Simulation summary

r²SCAN gives Zr at the fcc Rh Σ5 (210)[001] symmetric tilt GB (solute on the Rh site 2.8 Å away from the interface plane, boundary area of 0.81 nm² per solute atom) (remark: this method missed its lab check) a solute segregation energy, referenced to a substitutional site in bulk Rh (negative values favour segregation) of -0.21 eV. r²SCAN predicts that Zn at the Rh(111)/TaN(0001) coincidence interface with N-terminated WC-type TaN (substituting for Rh 0.8 Å from the interface plane, one solute atom per 1.00 nm², matched at 16:13 surface cells, rotated by 13.9°, TaN strained by 1.5% and 1.5%) (remark: not checked against measurements; an idealized interface, with no sites tried inside the TaN) has a solute segregation energy, referenced to a substitutional site in bulk Rh (negative values favour segregation) of -0.26 eV. r²SCAN predicts that manganese at the coincidence-lattice interface between the (111) face of Rh and the (001) face of TiN (solute occupying the most open Rh site, one per 1.00 nm², surface cells matched 16:11, rotated by 4.3°, TiN strained 2.4% and -0.8%) (remark: not checked against measurements; an idealized interface, with no sites tried inside the TiN) has a solute segregation energy, referenced to a substitutional site in bulk Rh (negative values favour segregation) of -0.09 eV.